Relaxed structures from a DFT study of HCN adsorbed on Ir(100)

They can include metastable forms and reference structures, such as a clean host or a free molecule. Learned potentials proposed many of the starting structures, and made any amorphous part.

A slab (CHIr80N), relaxed in rev-vdW-DF2 with the first 48 atoms held:
83
Lattice="10.9144 0 0 0 10.9144 0 0 0 22.5" pbc="T T F"
Ir 0 0 6
Ir 2.729 0 6
Ir 5.457 0 6
Ir 8.186 0 6
Ir 0 2.729 6
Ir 2.729 2.729 6
Ir 5.457 2.729 6
Ir 8.186 2.729 6
Ir 0 5.457 6
Ir 2.729 5.457 6
Ir 5.457 5.457 6
Ir 8.186 5.457 6
Ir 0 8.186 6
Ir 2.729 8.186 6
Ir 5.457 8.186 6
Ir 8.186 8.186 6
Ir 1.364 1.364 7.929
Ir 4.093 1.364 7.929
Ir 6.822 1.364 7.929
Ir 9.55 1.364 7.929
Ir 1.364 4.093 7.929
Ir 4.093 4.093 7.929
Ir 6.822 4.093 7.929
Ir 9.55 4.093 7.929
Ir 1.364 6.822 7.929
Ir 4.093 6.822 7.929
Ir 6.822 6.822 7.929
Ir 9.55 6.822 7.929
Ir 1.364 9.55 7.929
Ir 4.093 9.55 7.929
Ir 6.822 9.55 7.929
Ir 9.55 9.55 7.929
Ir 0 0 9.859
Ir 2.729 0 9.859
Ir 5.457 0 9.859
Ir 8.186 0 9.859
Ir 0 2.729 9.859
Ir 2.729 2.729 9.859
Ir 5.457 2.729 9.859
Ir 8.186 2.729 9.859
Ir 0 5.457 9.859
Ir 2.729 5.457 9.859
Ir 5.457 5.457 9.859
Ir 8.186 5.457 9.859
Ir 0 8.186 9.859
Ir 2.729 8.186 9.859
Ir 5.457 8.186 9.859
Ir 8.186 8.186 9.859
Ir 1.364 1.37 11.823
Ir 4.084 1.354 11.804
Ir 6.821 1.364 11.823
Ir 9.559 1.354 11.804
Ir 1.364 4.091 11.829
Ir 4.098 4.097 11.825
Ir 6.822 4.101 11.814
Ir 9.545 4.097 11.825
Ir 1.364 6.817 11.817
Ir 4.096 6.817 11.813
Ir 6.822 6.832 11.818
Ir 9.547 6.817 11.814
Ir 1.364 9.55 11.813
Ir 4.089 9.547 11.807
Ir 6.822 9.547 11.817
Ir 9.554 9.547 11.807
Ir 2.738 2.719 13.639
Ir 10.905 2.719 13.639
Ir -0.001 5.46 13.635
Ir 2.73 5.46 13.635
Ir 2.731 8.188 13.636
Ir 5.452 8.194 13.637
Ir 8.191 8.194 13.637
Ir 10.912 8.188 13.636
Ir 2.731 10.911 13.634
Ir 5.451 10.904 13.634
Ir 8.192 10.904 13.634
Ir 10.912 10.911 13.634
Ir 5.462 2.707 13.707
Ir 8.18 2.707 13.707
Ir 5.394 5.467 13.752
Ir 8.249 5.466 13.752
N 6.822 4.852 14.982
C 6.822 3.469 15.11
H 6.825 3.063 16.134

A slab (CHIr80N), relaxed in rev-vdW-DF2 with the first 48 atoms held:
83
Lattice="10.9144 0 0 0 10.9144 0 0 0 22.5" pbc="T T F"
Ir 0 0 6
Ir 2.729 0 6
Ir 5.457 0 6
Ir 8.186 0 6
Ir 0 2.729 6
Ir 2.729 2.729 6
Ir 5.457 2.729 6
Ir 8.186 2.729 6
Ir 0 5.457 6
Ir 2.729 5.457 6
Ir 5.457 5.457 6
Ir 8.186 5.457 6
Ir 0 8.186 6
Ir 2.729 8.186 6
Ir 5.457 8.186 6
Ir 8.186 8.186 6
Ir 1.364 1.364 7.929
Ir 4.093 1.364 7.929
Ir 6.822 1.364 7.929
Ir 9.55 1.364 7.929
Ir 1.364 4.093 7.929
Ir 4.093 4.093 7.929
Ir 6.822 4.093 7.929
Ir 9.55 4.093 7.929
Ir 1.364 6.822 7.929
Ir 4.093 6.822 7.929
Ir 6.822 6.822 7.929
Ir 9.55 6.822 7.929
Ir 1.364 9.55 7.929
Ir 4.093 9.55 7.929
Ir 6.822 9.55 7.929
Ir 9.55 9.55 7.929
Ir 0 0 9.859
Ir 2.729 0 9.859
Ir 5.457 0 9.859
Ir 8.186 0 9.859
Ir 0 2.729 9.859
Ir 2.729 2.729 9.859
Ir 5.457 2.729 9.859
Ir 8.186 2.729 9.859
Ir 0 5.457 9.859
Ir 2.729 5.457 9.859
Ir 5.457 5.457 9.859
Ir 8.186 5.457 9.859
Ir 0 8.186 9.859
Ir 2.729 8.186 9.859
Ir 5.457 8.186 9.859
Ir 8.186 8.186 9.859
Ir 1.357 1.371 11.804
Ir 4.091 1.368 11.798
Ir 6.834 1.356 11.824
Ir 9.544 1.358 11.822
Ir 1.361 4.097 11.813
Ir 4.089 4.1 11.81
Ir 6.82 4.091 11.815
Ir 9.549 4.092 11.813
Ir 1.366 6.821 11.812
Ir 4.092 6.82 11.817
Ir 6.819 6.828 11.827
Ir 9.543 6.827 11.825
Ir 1.361 9.55 11.816
Ir 4.09 9.543 11.814
Ir 6.822 9.555 11.832
Ir 9.554 9.555 11.823
Ir 0.012 0.005 13.637
Ir 2.715 0.007 13.628
Ir 5.389 0.054 13.632
Ir 0.001 2.728 13.636
Ir 2.726 2.73 13.63
Ir 5.446 2.741 13.631
Ir 8.186 2.728 13.634
Ir 5.45 5.45 13.639
Ir 8.185 5.431 13.631
Ir 0.005 5.454 13.64
Ir 2.727 5.457 13.635
Ir 0.016 8.187 13.634
Ir 2.732 8.184 13.639
Ir 5.443 8.211 13.719
Ir 8.139 0.062 13.758
Ir 8.253 8.072 13.763
N 7.722 9.608 15.081
C 6.737 8.706 15.222
H 6.581 8.277 16.225
